Compound & System & Theory & Remark & Electron-impact ionization rate constant (Maxwellian EEDF, T$_e$ = 2 eV) [m³/s] & Electron-impact ionization rate constant (Maxwellian EEDF, T$_e$ = 3 eV) [m³/s] & Electron-impact ionization rate constant (Maxwellian EEDF, T$_e$ = 5 eV) [m³/s] & Electron-impact ionization rate constant (Maxwellian EEDF, T$_e$ = 10 eV) [m³/s] \\
\hline
gaseous PtCl(CO)2 & name: dicarbonylchloroplatinum & binary-encounter-Bethe (BEB) theory on Hartree-Fock orbitals with an ωB97M-V threshold & not checked against measurements; Hartree-Fock's electronic state may differ from DFT's & 2.9e-16 & 2.4e-15 & 1.6e-14 & 8.3e-14 \\
gaseous MoCp(CO)3 & name: tricarbonyl(cyclopentadienyl)molybdenum & binary-encounter-Bethe (BEB) theory on Hartree-Fock orbitals with an ωB97M-V threshold & not checked against measurements; its ionization threshold is unsure; Hartree-Fock's electronic state may differ from DFT's & 9.1e-16 & 5.7e-15 & 3.1e-14 & 1.5e-13 \\
gaseous SnH(NH2)2 & name: diamidohydridotin & binary-encounter-Bethe (BEB) theory on Hartree-Fock orbitals with an ωB97M-V threshold & not checked against measurements & 5.4e-16 & 3.2e-15 & 1.7e-14 & 7.5e-14 \\
gaseous SiMe(NH2) & name: amido(methyl)silicon & binary-encounter-Bethe (BEB) theory on Hartree-Fock orbitals with an ωB97M-V threshold & not checked against measurements & 5.5e-16 & 3.3e-15 & 1.7e-14 & 7.4e-14 \\
gaseous Hf(OEt) & name: ethoxohafnium & binary-encounter-Bethe (BEB) theory on Hartree-Fock orbitals with an ωB97M-V threshold & not checked against measurements; its ionization threshold is unsure; Hartree-Fock's electronic state may differ from DFT's & 2.6e-15 & 1e-14 & 3.8e-14 & 1.3e-13 \\
gaseous NbO2F & name: fluorodioxoniobium & binary-encounter-Bethe (BEB) theory on Hartree-Fock orbitals with an ωB97M-V threshold & not checked against measurements; Hartree-Fock's electronic state may differ from DFT's & 6.5e-17 & 7.3e-16 & 6.2e-15 & 3.9e-14 \\
gaseous CH2FCH2 & name: 2-fluoroethyl radical & binary-encounter-Bethe (BEB) theory on Hartree-Fock orbitals with an ωB97M-V threshold & not checked against measurements & 1.2e-16 & 8.5e-16 & 5.6e-15 & 3.3e-14 \\
gaseous SnCl2(OH) & name: dichloro(hydroxo)tin & binary-encounter-Bethe (BEB) theory on Hartree-Fock orbitals with an ωB97M-V threshold & not checked against measurements & 2e-16 & 1.9e-15 & 1.4e-14 & 7.5e-14 \\
gaseous Cu(hfac)(vtms) & name: (hexafluoroacetylacetonato)(vinyltrimethylsilane)copper & binary-encounter-Bethe (BEB) theory on Hartree-Fock orbitals with an ωB97M-V threshold & not checked against measurements; its ionization threshold is unsure; Hartree-Fock's electronic state may differ from DFT's & 3.7e-16 & 3.3e-15 & 2.5e-14 & 1.6e-13 \\
gaseous SiH3Ph & name: phenylsilane & binary-encounter-Bethe (BEB) theory on Hartree-Fock orbitals with an ωB97M-V threshold & not checked against measurements & 5.2e-16 & 3.8e-15 & 2.3e-14 & 1.2e-13 \\
gaseous ZnCl(hmds) & name: (bis(trimethylsilyl)amido)chlorozinc & binary-encounter-Bethe (BEB) theory on Hartree-Fock orbitals with an ωB97M-V threshold & not checked against measurements & 5.4e-16 & 4.9e-15 & 3.5e-14 & 2e-13 \\
gaseous HfEt(NMe2) & name: (dimethylamido)(ethyl)hafnium & binary-encounter-Bethe (BEB) theory on Hartree-Fock orbitals with an ωB97M-V threshold & not checked against measurements; Hartree-Fock's electronic state may differ from DFT's; the spin-orbit correction may lower a closed shell slightly too much & 2.5e-15 & 1.1e-14 & 4.3e-14 & 1.7e-13 \\